{"formula": "transition state for the oxidative addition reaction RhH(CO)3 + H2 → RhH3(CO)3 in the gas phase", "case": "singlet path, step 2 of 2", "xc": "ωB97X-D3(BJ)", "d(H–H) of the breaking bond [Å]": 1.14, "Mayer BO for the H-H bond that undergoes cleavage": 0.33, "d(Rh–H) for the bond formed by the reaction [Å]": 1.62, "Mayer bond order of the new Rh–H bond made by the reaction": 0.63}
{"formula": "RuO2* → RuO* + O* on Ru(0001) precovered with 3.9 CO/nm²", "case": "1.02 nm² cell", "xc": "r2SCAN+rVV10//rev-vdW-DF2", "remark": "this method puts whole depositions too far uphill", "surface reaction energy ΔE, each adsorbate in its own cell [eV]": -0.67}
{"formula": "amorphous In-Ga-O with In:Ga = 3:1", "case": "In atom (bonded to 6 O; 3.73 Å from the defect) at an O vacancy (charge 0; the missing O was bonded to 3 In; nearest metals In at 1.7 Å, In at 2.0 Å, In at 2.1 Å, In at 3.7 Å and In at 3.7 Å)", "xc": "r²SCAN", "remark": "not checked against measurements; a learned potential made the glass; the structure isn't a minimum in HSE06; it may ionize in a larger cell; with the core hole its sign may differ", "In 1s XPS binding energy shift (initial-state approximation) referenced to the mean of all In sites in the defect-free film [eV]": 0.00, "defect-induced initial-state shift in the In 1s binding energy of the same atom [eV]": 0.13}
{"formula": "dehydrated a-SiO2 (strained, exposed Si sites, 1.4 free OH nm⁻²)", "case": "Al atom (in C5H13AlO; bonded to 2 C and O, and to O of the surface) of reacted AlMe2(OiPr) (inserted into a surface Si-O bond), coverage 0.69 per nm²", "xc": "HSE06 ΔSCF on r2SCAN+rVV10 geometries", "remark": "not checked against measurements; one small patch, and a learned potential made the glass; the surface is metastable, as it has a lower form; other products may be lower", "Al 2p3/2 core-level binding energy shift ΔE_B referenced to Al bonded to O and 2 C in the free Al(CH3)2(OiPr) molecule [eV]": -0.41}
{"formula": "the aqueous cleavage of the Si-Si bond of SiH(OH)2-SiH3 (a cluster model of silicon) by water", "case": "3 further explicit waters, in pure water, direct path with no adduct", "xc": "LC-ωPBE-D3(BJ)/SMD//B3LYP-D4", "remark": "this method missed its lab check; in ωB97M-V/SMD it lies below a neighboring minimum, so is no barrier from that side", "ΔG‡ of TS2 (2 H transfers) measured from the separated reactants at 25 °C [kJ/mol]": 76.6}
{"formula": "SrZn2", "sg": "No. 74", "case": "r2SCAN structure, axes a < c < b", "xc": "GGA-PBEsol", "average Fermi velocity [×10⁵ m/s]": 5.42}
{"formula": "wurtzite GaN", "case": "Si_Ga center, charge +1", "xc": "r²SCAN", "average Bader charge of 4 N atoms 1.8 Å from the defect center [e]": -1.86, "average Bader charge of 12 Ga atoms 3.2 Å from the defect center [e]": 1.62}
{"formula": "monoclinic HfO2", "sg": "P21/c", "case": "Se on O's site, on the O site with 3 Hf neighbours at a mean 2.08 Å, net spin 0 μB at charge +6 and 1 μB at charge +5, in a metastable form at charge +5", "xc": "HSE", "remark": "it has rearranged away from the named sites; one charge is never the lowest (negative U); an unsure charge correction; the host also self-traps holes; such barriers missed their lab check, and real ones can be far lower", "classical barrier to hole trapping by the defect in charge state +5, from configuration-coordinate curves [eV]": 0.01, "Marcus activation energy for hole capture by the defect in charge state +5 [eV]": 0.00}
{"formula": "amorphous SiO2 with one OH group to six Si (modelled as Si36O75H6)", "case": "reaction Si-OH + H2 → Si-H + H2O of one molecule with one Si-OH bond, at one 1.6 Å bond picked for a low product, with the attacked Si bonded to 4 O, and the leaving O to 1 H and 1 Si at an angle of 118° to the bond", "xc": "rev-vdW-DF2 on r2SCAN+rVV10 geometries", "remark": "not checked against measurements; the glass is a bond-switching model", "pre-reactive complex energy relative to the separated reactants (free molecule and empty glass) [eV]": -0.13}
{"formula": "Ga2O3 in the amorphous state", "case": "O atom (bonded to 3 Ga; 2.64 Å from the defect) at interstitial H (charge -1; as H on metal; nearest metals Ga at 1.5 Å, Ga at 3.0 Å, Ga at 3.1 Å, Ga at 3.1 Å and Ga at 3.2 Å)", "xc": "LAK on r2SCAN geometries", "remark": "such values missed their lab check; a learned potential made the glass; usually not the lowest form at this charge", "nuclear quadrupole coupling constant C_Q of ¹⁷O [MHz]": 5.93}
{"formula": "amorphous In-Zn oxide (In:Zn = 5:1)", "case": "O atom (bonded to 3 In; 3.01 Å from the defect) at an O vacancy holding one H (charge -1; as H on metal; the missing O was bonded to 3 In; nearest metals In at 1.9 Å, In at 2.0 Å, In at 2.4 Å, In at 2.7 Å and Zn at 4.0 Å)", "xc": "r²SCAN", "remark": "not checked against measurements; a learned potential made the glass; the structure isn't a minimum in HSE06; it may ionize in a larger cell; metals trap two of the electrons, and in HSE06 such forms are almost never as stable as charge +1; without the cell's charged background, about 0.2 eV higher per unit of positive charge; with the core hole its sign may differ", "O 1s XPS binding energy shift (initial-state approximation) referenced to the mean of all O sites in the defect-free film [eV]": -0.33, "defect-induced initial-state shift in the O 1s binding energy of the same atom [eV]": 0.02}
{"formula": "near-interfacial As-centered dangling bond (back-bond atoms: 2 Ga) in Al2O3-covered, As-terminated GaAs(001)", "case": "0.7 Å into the GaAs from interface 1, the upper As-terminated (001) face of GaAs against Al2O3, total charge 0, reaction: As• + H2 → As-H + H", "xc": "RPBE + transition-state theory with a kT/h prefactor", "remark": "one path at one site in one model; a route with other bond changes is lower; the released atom ends up bonded, not free; not checked against measurements", "log₁₀ of the forward reaction rate (s⁻¹) including zero-point energy at 125 °C": 8.2, "log₁₀ of the forward reaction rate (s⁻¹) including zero-point energy at 400 °C": 10.4}
{"formula": "inelastic electron–S2F2 collision yielding the cation SF⁺ and the anion SF⁻ in the gas phase", "case": "parent molecule: disulfur difluoride", "xc": "PBE0-D3(BJ)//ωB97X-D3(BJ)", "remark": "not checked against measurements", "reaction threshold energy from thermochemistry at 0 K [eV]": 11.37}
{"formula": "an O vacancy with added S near the interface of amorphous Al2O3 on amorphous InGaZnO4", "case": "0.2 Å into the amorphous InGaZnO4 from interface 1", "xc": "TASK", "remark": "one site in one model; shallow levels aren't counted; includes a wider rearrangement of the stack", "most stable defect charge state with the Fermi energy at the amorphous InGaZnO4 valence-band edge [e]": 4, "q(E_F = E_CBM), a-InGaZnO4 [e]": 0.00}
{"formula": "amorphous InGaZnO4", "case": "In atom (with a share of the trapped electrons; neighbours O at 2.09, 2.19, 2.24, 2.42 and 2.45 Å; nearest metal Zn at 2.76 Å; 4.7 Å from the defect) at interstitial H (charge -1; as a hydroxyl; nearest metals Zn at 2.4 Å, Ga at 2.5 Å, Ga at 2.7 Å, Zn at 2.9 Å and Zn at 2.9 Å)", "xc": "r2SCAN ΔSCF", "remark": "not checked against measurements; a learned potential made the glass; it may ionize in a larger cell; metals trap two of the electrons, and in HSE06 such forms are almost never as stable as charge +1; without the cell's charged background, about 0.2 eV higher per unit of positive charge", "In 3d BE shift vs. mean In BE of the defect-free film [eV]": -0.75}
{"formula": "gaseous GaH2I", "case": "name: dihydridoiodogallium", "xc": "ωB97X-D3(BJ)", "distance from the gallium centre to a ligand hydrogen atom [Å]": 1.554, "Ga–I interatomic distance [Å]": 2.467, "H–Ga–H angle [deg]": 127, "∠H–Ga–I [deg]": 116}
{"formula": "the aqueous conversion of [Zn(C3H4N2)2(H2O)4]²⁺ (octahedral, singlet, ligand bound by 2 ring N, protonated at ring N ×2) to [Zn(C3H4N2)2(H2O)2]²⁺ (tetrahedral, singlet, ligand bound by 2 ring N, protonated at ring N ×2)", "case": "balanced by liquid water; ligand, in any protonation state: imidazole", "xc": "PBE0-D3(BJ)/SMD//B3LYP-D4 with no outer waters", "remark": "not checked against measurements", "standard Gibbs energy change (ΔG°, 25 °C) [kJ/mol]": -13.1}
{"formula": "3C-SiC", "sg": "F-43m", "case": "interstitial Ar, in the lowest form on its migration path", "xc": "HSE", "remark": "not checked against measurements", "lowest principal elastic dipole moment at charge 0 (positive sign: defect expands the lattice) [eV]": 11.6, "P_2 (q = 0), elastic dipole tensor eigenvalue with P_1 ≤ P_2 ≤ P_3 (positive for expansion) [eV]": 13.4, "maximum eigenvalue of the elastic dipole tensor P_ij for q = 0 (positive = expansive) [eV]": 57.2}
{"formula": "amorphous multicomponent oxide with In, Ga and Zn cations in a mole ratio of 2:1:1", "case": "O atom (bonded to 1 In and 2 Ga at 1.86 to 2.13 Å), defect-free, quenched sample 5", "xc": "r²SCAN", "remark": "such values missed their lab check; a learned potential made the glass", "nuclear quadrupole coupling constant C_Q of ¹⁷O [MHz]": 4.89, "EFG tensor asymmetry": 0.37}
{"formula": "Si", "sg": "Fd-3m", "case": "cleavage through a sheet of Ge on Si sites in the (100) plane, 1.69 Ge per nm² or 1 per 4 primitive cells of the plane, neutral cell, cut between atomic planes 1.36 Å apart", "xc": "r²SCAN", "remark": "on a k-mesh that may miss the band edges", "calculated bandgap at a rigid opening displacement of 2.2 Å [eV]": 0.00}
{"formula": "Sr-Hf co-doped wurtzite AlN with 8.33% Sr and 8.33% Hf on the cation sites", "case": "stress-free, one quasi-random Al40Sr4Hf4N48 cell", "xc": "r2SCAN+rVV10", "average QTAIM atomic charge of Al [e]": 2.49, "average QTAIM atomic charge of Sr [e]": 1.42, "average QTAIM atomic charge of Hf [e]": 2.34, "average QTAIM atomic charge of N [e]": -2.39}
{"formula": "cyclo[C(CCH3)CCHCHCH](a) → cyclo[C(CCH2)CCHCHCH](a) + H(a) step on a NiSi2(111) slab with Si termination", "xc": "r2SCAN+rVV10//rev-vdW-DF2", "remark": "not checked against measurements", "surface reaction energy ΔE, each adsorbate in its own cell [eV]": 0.45}
{"formula": "bimolecular gas-phase exchange B(CH3)3 + Si2H6 → BH(CH3)2 + CH3SiH2SiH3", "xc": "CCSD(T)//ωB97X-D3(BJ)", "remark": "not checked against measurements", "ΔH of reaction at 298 K [kJ/mol]": 13.0}
{"formula": "monoclinic ZrO2 (P21/c) in which yttrium takes 6.25% of the metal sites by successively filling neighboring metal planes normal to the polar phase's c axis and is compensated by vacancies at 1.56% of the oxygen positions", "case": "stress-free, Zr30Y2O63 cell", "xc": "HSE", "remark": "not checked against measurements", "smallest pseudocubic lattice constant [Å]": 5.175, "length of the middle pseudocubic axis [Å]": 5.208, "longest pseudocubic lattice parameter [Å]": 5.338}
{"formula": "TiSi2(001) (Strukturbericht C54, clean surface)", "case": "surface Ti atom (bonded to 5 Si, and to Cl of the adsorbate; 0.1 Å above the adsorbate-free surface's top heavy atom) beside reacted HCl (split into Cl (on Ti) and H (on Si and Ti)), coverage 0.64 per nm²", "xc": "RPBE ΔSCF on r2SCAN+rVV10 geometries", "remark": "its lab check passed, but had no case like this; the thin slab distorts; the surface is metastable, as it has a lower form; includes a rearrangement of the slab; other products may be lower", "titanium 2p3/2 core-electron binding energy shift (ΔCEBE) from the same level in the substrate [eV]": 0.79}
{"formula": "Al2O3 on Al0.25Ga0.75N(0001)", "case": "model's 4 Al atoms bonded to three N and one O in the Al0.25Ga0.75N in a stack", "xc": "PBEsol on HSE06 geometries", "remark": "atoms' shifts narrowly missed their lab check; one small model of the interface; the glass has partly ordered; the frozen core made Al's shifts 12% off in test molecules", "mean initial-state ΔBE(Al 2p) relative to the Al0.25Ga0.75N interior average [eV]": 0.08, "minimum initial-state Al 2p core-level shift relative to the mean line inside the Al0.25Ga0.75N [eV]": -0.13, "highest initial-state contribution to the Al 2p XPS shift from the mean line inside the Al0.25Ga0.75N [eV]": 0.18}
{"formula": "CF3 adsorbed on bare CoSi2(111), ending in a Si-Co-Si trilayer", "case": "coverage 0.91 per nm², intact", "xc": "rev-vdW-DF2", "remark": "not checked against measurements; at best metastable, as a reacted form is lower in r2SCAN+rVV10", "E_ads (negative for stable adsorption) [eV]": -2.19}
{"formula": "gas-phase reaction InH2Ph → InH2 + Ph", "xc": "ωB97M-V//PBE0-D3(BJ)", "remark": "not checked against measurements", "bond dissociation energy at 298 K (as an enthalpy) [kJ/mol]": 316.4, "Δ_rG (298 K, 1 bar) [kJ/mol]": 268, "Δ_rG (500 K, 1 bar) [kJ/mol]": 235, "Δ_rG (700 K, 1 bar) [kJ/mol]": 203}
{"formula": "Cl-terminated Si(001)-(2×1)", "case": "reaction SiH3(g) + Cl* → SiH3Cl(g) (abstraction by a radical) at a surface Ge atom next to Ge, 2.36 nm² cell", "xc": "transition-state theory on rev-vdW-DF2//r2SCAN+rVV10", "remark": "r2SCAN+rVV10 missed its lab check on barriers; a barrierless path may exist", "log rate (base 10, s⁻¹ per free site) with the gas at 1 Torr as the initial state, at 400 °C": 4.9, "log rate (base 10, s⁻¹ per free site) with the gas at 1 Torr as the initial state, at 600 °C": 4.7, "log rate (base 10, s⁻¹ per free site) with the gas at 1 Torr as the initial state, at 800 °C": 4.7, "log rate (base 10, s⁻¹ per free site) with the gas at 1 Torr as the initial state, at 1000 °C": 4.7}
{"formula": "LuIr2", "sg": "Fd-3m", "case": "r2SCAN structure", "xc": "GGA-PBEsol", "average Fermi velocity [×10⁵ m/s]": 3.19}
{"formula": "amorphous Si3N4 surface with 4.3 NH2 nm⁻² and 4.3 NH nm⁻²", "case": "reaction C6H4N3* + H* → benzotriazole at a full inhibitor layer of benzotriazole (bound by benzotriazole + NH2* → C6H4N3* + NH3; 3.4 per nm²), 1.16 nm² cell", "xc": "transition-state theory on rev-vdW-DF2//r2SCAN+rVV10", "remark": "r2SCAN+rVV10 missed its lab check on layers' densities and losses; its edge-sharing tetrahedra may be unusually reactive; one patch of a glass that a learned potential made; the products lie above the transition state; the saddle may be that of another motion; the slab has a lower form", "Arrhenius parameter E_a for the forward rate constant at 250 °C [eV]": 3.00, "log10 of the forward rate coefficient in s⁻¹ at 250 °C": -15.3, "log k_b (base 10, backward reaction, s⁻¹) at 250 °C": 12.7}
{"formula": "F-adsorbed Mo(100) (θ = 10.1 F/nm², initially adsorbate-free surface)", "case": "removal of one surface atom as Mo(g), 0.79 nm² cell", "xc": "rev-vdW-DF2//r2SCAN+rVV10", "remark": "not checked against measurements; an upper bound; r2SCAN+rVV10's magnetism here may be an artefact", "removal energy at the easiest site found, with any ligands taken from the surface [eV]": 8.11}